DFT results

DFT-r2SCAN run on baddeleyite-type HfO2, La–Cu defect pair (La(Hf)–Cu(i)), q = 0 finished: Bader partial charge q on one oxygen atom lying 5.7 Å from the defect center = -1.29 e
r²SCAN on r²SCAN+rVV10 geometries run on low-cristobalite SiO2 (101) facet terminated by single silanols at 4.9/nm², C atom (in a molecule with no bond to the surface; bonded to 3 H and C; one of 4 alike) of intact adsorbed Ni(acac)2, adsorption density 0.61 nm⁻² finished: Bader effective charge of carbon in the ground state = 0.03 e, Bader atomic charge q(C) in the core-hole final state, hole charge counted = -1.13 e, Bader electron gain ΔN of the adsorbate in response to core ionization (overestimates the transferred charge) = 0.05, spread of the C 1s initial-state shifts across like atoms (highest minus lowest) = 0.06 eV